First-principles data

ordered In2Se0.5S0.5 (space group R3m, #160), 1 + 1 superlattice; r2SCAN; mean density of states in a window of roughly ±0.4 eV centred on EF 0.300 states/eV per atom
Sr4SeSTe2 (space group Pmm2, #25); PET-OMat-S (machine-learned potential); formation energy per atom -1.90 eV per atom
Sc2BiSb (space group P3m1, #156), 2 + 2 superlattice; MACE-MPA-0 (machine-learned potential); G_Hill 36.68 GPa; Hill-averaged Young's modulus 91.76 GPa; Γ-point frequency of the computational cell's topmost phonon branch 230.1 cm⁻¹; νH 0.251; longitudinal wave speed cL in a polycrystal 4.102 km s⁻¹; vt (polycrystal) 2.366 km s⁻¹
ordered GaP0.5As0.5 (space group Cm, #8); LDA; cell volume per atom 21.2 Å³ per atom
Ca2ZnCdP2 (space group Cm, #8), 1 + 1 superlattice; HSE06; formation energy per atom -0.78 eV per atom
Ga2Se2Te (space group I4_1md, #109); PBEsol; E_onset (α = 10 μm⁻¹) 2.409 eV; R at 589 nm 30.15 %; index of refraction n for 589 nm light 3.417; extinction coefficient k at 589 nm 0.239; index of refraction n for 193 nm light 1.773; extinction coefficient k at 193 nm 2.055
Sr3Pb3N2Bi2 (space group P-3m1, #164), 2 + 2 superlattice; PET-OMAD-S (machine-learned potential); K0 36 GPa
CoIr2PdSi4 (space group Pm, #6); PBEsol; formation energy per atom -0.71 eV per atom